First-principles data

Compound	Space group	Functional	Energy of mixing from K5AuO2Te and Rb5AuO2Te in the P4/mmm structure [meV/atom]
orthorhombic K2Rb3AuO2Te	Pmm2	OFR2	8.655